Calculated properties

Calculations on neutral interstitial In in indium gallium phosphide (InGa6P7) (P1, triclinic) (relative to the pure elements, supercell of 28 atoms) with HSE06 (remark: doubtful: it includes the strain energy of another functional's geometry) yield a formation energy of 5.07 eV.
With optB88-vdW, we obtain for a neutral Sc vacancy (site 1 of 3) in MgSc6HfN8 (C2/m) (48-atom cell, from the pure elements) (remark: doubtful: it includes the strain energy of another functional's geometry) a formation energy of 9.22 eV.